Fe5Ga2Si in I4/mmm by r2SCAN → heat of formation -0.12 eV/atom
Be2GaGeSiN5 in Cmc21 by r2SCAN → net spin moment 0.00 μB per atom